Calculated properties

formula & case & method & remark & solute trapping energy at the most stable trap site relative to an interstitial site in bulk Ag, negative if trapped [eV] \\
\hline
H at the fcc Ag Σ5 (210)[001] symmetric tilt GB & 0.75 nm² per solute atom & RPBE & the same calculation in r2SCAN missed its lab check & -0.14 \\